Computed values

crystal, space group, case, method, energy relative to the unstrained cell [meV/atom], "mean in-plane stress, positive in tension [GPa]"
LiNbO2, #194, "+1% biaxial strain in (0001), no Poisson relaxation", GGA-PBE, 2.804, 5.062
Sr2CaO3, #164, "+2.4% biaxial strain in (0001), no Poisson relaxation", revPBE+D3, 12.11, 4.726